Computed values

compound; space group; case; method; remark; result
BaSrHfTiO6; Pmmm; -2% uniaxial strain along [001]; DFT (PBEsol); -; "E(ε) − E(0) 4.524 meV/atom; applied uniaxial stress (σ > 0 for tension) -5.544 GPa"
ordered Ge0.5Si2.5N4; No. 82; (110) plane strained biaxially by -2%; HSE06@PBE; -; calculated smallest direct gap 5.400 eV
ZrSi4GeN8; No. 82; (001) plane strained biaxially by -1.6%; DFT (r2SCAN); -; "E(ε) − E(0) 4.440 meV/atom; half-trace of the in-plane stress tensor (compression negative) -3.946 GPa"
RhCo2Ag; P3m1; -; PW91; -; formation enthalpy 0.2 eV atom⁻¹
ordered Sn1.5Ge0.5C; No. 156; (0001) plane strained biaxially by -2.4%; revPBE+D3(BJ); -; half-trace of the in-plane stress tensor (compression negative) -4.233 GPa
ordered W0.5Mo0.5Se1.5Te0.5; No. 156; (0001) plane strained biaxially by -1.2%; r²SCAN+D3(BJ); -; V/N 21 Å³ per atom
GaS; -; two-dimensional (2D) nanosheet; HSEsol; -; ionization potential 6.9 eV
Ba2TiSnO6; P4mm; +1% biaxial strain in the (001) plane; rigid-ion Morse (force field); doubtful; "E(ε) − E(0) 2.117 meV/atom; half-trace of the in-plane stress tensor (compression negative) 2.486 GPa"
ordered Mg0.5Zn0.5O; No. 8; (001) plane strained biaxially by +1.5%; PBE+D3(BJ); -; me* 0.26 m_0
VCrAsP; No. 156; at p = 1.5 GPa; DFT (PBEsol); -; "average DOS within approximately ±0.2 eV of the Fermi level 0.537 states/eV per atom; Fermi-surface average of vF 2.873 10⁵ m/s"
Ta2SrNaO6; No. 65; (001) plane strained biaxially by +2%; DFT (PBEsol); doubtful; V/N 13 Å³ per atom
Ag2CuSn; P21/m; +2.4% biaxial strain in the (001) plane; DFT (PBE); -; half-trace of the in-plane stress tensor (compression negative) 1.465 GPa